DFT results

r²SCAN run on WPt₆Ag in P4/mmm finished: elastic constant (C11) = 342 GPa, elastic constant (C12) = 199 GPa, elastic constant (C13) = 212 GPa, elastic constant (C33) = 328 GPa, elastic constant (C44) = 111 GPa, elastic constant (C66) = 97.9 GPa
r²SCAN run on Ca₂Ni₃Zn₂ in C2/m finished: theoretical band gap = 0.0 eV
r²SCAN run on MnNiRhAl in F-43m finished: reflectance (450 nm) = 39 %, reflectance (550 nm) = 48 %, reflectance (633 nm) = 52 %, reflectance (650 nm) = 52 %
r²SCAN run on Ba₂In₂Sn in C2/m finished: formation energy = -0.6 eV per atom
r²SCAN run on ZrIn₅ in P4/mmm finished: field gradient Vzz (Zr) = 5.80 ×10²¹ V/m², field gradient's asymmetry (Zr) = 0.00, quadrupole coupling size (Zr) = 24.7 MHz, highest NQR line (Zr) = 7.41 MHz
HSE run on NASICON-type AgHf₂(PO₄)₃ finished: theoretical least direct gap = 5.77 eV, theoretical band gap with spin-orbit coupling = 5.70 eV, theoretical least direct gap with spin-orbit coupling = 5.70 eV
r²SCAN run on TlCO3 in R-3 finished: electrons per atom (filled shells, O 2p) = 4.7, band centre from the valence band top (filled shells, O 2p) = -3.33 eV
r²SCAN+U run on Ba3Ti2VO8 in P-3m1 finished: Curie Weiss temperature = -25 K